First-principles data

## H abstraction from H<sub>2</sub>O<sub>2</sub>* to give OOH* and H* on Mo(110) bearing 1.7 PhEt per nm², 1.75 nm² cell, PhEt: ethylbenzene
rev-vdW-DF2 results
remark: this method missed its lab check on clean surfaces' barriers; the search may have missed a lower arrangement of the layer; only an estimate, as no saddle converged; a reactant or product has no intact minimum
energy of the transition state relative to the gas-phase reactant: -0.66 eV

## bare ruthenium (0001) substrate, band of the skeletal bend at Si bonded to three F and two Ru (mixed with the symmetric Ru-Si stretch of Si bonded to three F and two Ru; the higher in wavenumber of 2 such; one mode per cell) at the reacting site before the step F* + SiF3* → SiF4 (earlier: SiF4 dissociates at its bond to F), supercell cross-section 1.0 nm²
rev-vdW-DF2 results
remark: such values missed their lab check in r2SCAN+rVV10
harmonic wavenumber: 424 cm-1

## gas-phase dissociative electron attachment e⁻ + ScH(NMe2)2 → Sc(NMe2)2 + H⁻
r2SCAN-D4//ωB97X-D3(BJ) results
remark: not checked against measurements
thermochemical threshold energy at 0 K: 2.42 eV

## splitting of the silicon model compound SiH(SiH<sub>3</sub>)<sub>2</sub>-SiH<sub>3</sub> at the Si-Si bond by the F⁻ anion in water, no further explicit waters, etchant at 1 mol/L, associative path
ωB97M-V/SMD//B3LYP-D4 results
remark: this method missed its lab check; no saddle was found, so a constrained structure stands in for it; with so few waters the separated reactants lie too high, so the etchant seems too reactive
electronic energy of the second transition state relative to the separated reactants (Si-Si breaks): 19.3 kJ/mol